Compound; Space group; Method; Remark; Result
ordered Ba0.5Sr0.5ZnSi; P-3m1; r²SCAN; -; "wavelength of the dip in reflectivity 440 nm; reflectance at the dip minimum 33 %"
C10H10O2; P-1; HSE; -; calculated Eg 3.11 eV
RbMnThSe3; Cmcm; r²SCAN+rVV10; -; "magnitude of the Mn spin magnetic moment with spin-orbit coupling 3.85 μ_B; net μ_spin (SOC) 4.00 μB per formula unit"
ZrPt4; Imma; r²SCAN; -; "real part of the relative permittivity at 633 nm 3.3; imaginary part of the dielectric constant at a wavelength of 633 nm 32"
PbBAsS4; P2_1; r²SCAN+rVV10; -; "distance between the nearest boron and sulfur atoms 1.78 Å; distance between the nearest arsenic and sulfur atoms 2.28 Å; distance between the nearest lead and sulfur atoms 2.70 Å"
Dy6CrSi2S14; P1; r²SCAN; 4f levels left out; "E_hull 0.0 meV/atom; mass density 5.37 g/cm³; net moment of the non-4f electrons 0.00 μB per formula unit"
Mg4AgZn; I422; r²SCAN; -; "unscreened Drude plasma frequency ħω_p 6.74 eV; minimum principal-axis bare plasma energy ħω_p,min 6.38 eV; lowest-energy plasmon 10.45 eV; plasmonic figure of merit −ε′/ε″ at 633 nm 2.5; solar-weighted absorptance of an optically thick sample 15 %; daylight transmittance of a 10 nm film 25 %"
SrYS2; R-3m; r²SCAN; -; "n(Y 4d) per atom summed over filled states 2.1; n(S 3p) per atom summed over filled states 5.0; mean energy of the filled sulfur 3p states measured from the Fermi level -4.99 eV"
MgNiGa2; Cmcm; r²SCAN; -; "Ni 3d partial density of states at the Fermi level per eV per Ni atom 0.40; Ga 4s partial density of states at the Fermi level per eV per Ga atom 0.049; Ga 4p partial density of states at the Fermi level per eV per Ga atom 0.34"
Sr4Ca3Zn2; C2/m; r²SCAN; -; "distance between the nearest calcium and zinc atoms 3.06 Å; distance between the nearest strontium and zinc atoms 3.27 Å"
AcFeSbO6; P-31c; r²SCAN+U shifted to the HSE06 gap; -; "calculated absorption threshold measured from the band-gap energy 0.09 eV; lowest photon energy with direct absorption coefficient α_dir ≥ 10 μm⁻¹ 1.99 eV; direct optical absorption coefficient α at λ = 589 nm 14 per μm; ideal solar cell efficiency η (thickness L = 0.5 μm, direct absorption) 25.8 %"
Pt3Au2; R-3m; r²SCAN; -; bulk modulus K 221 GPa
La3AgSn3; C2/m; r²SCAN; -; "average La Bader charge 1.36 e; average Ag Bader charge -0.65 e; average Sn Bader charge -1.14 e"
Cs2KCeF6; Fm-3m; r²SCAN+U; -; "n(Ce 4f) per atom summed over filled states 1.2; band center ε_4f − E_VBM of occupied Ce states -0.55 eV; n(F 2p) per atom summed over filled states 5.6; band center ε_2p − E_VBM of occupied F states -5.44 eV"
Ta3C; Pmmn; r²SCAN; -; "n(Ta 5d) per atom summed over filled states 3.9; mean energy of the filled tantalum 5d states measured from the Fermi level -2.55 eV; n(C 2p) per atom summed over filled states 3.3; mean energy of the filled carbon 2p states measured from the Fermi level -4.64 eV"
Sr4Nb3O10; I4/mmm; r²SCAN; -; magnetic moment per atom 0.00 μB per atom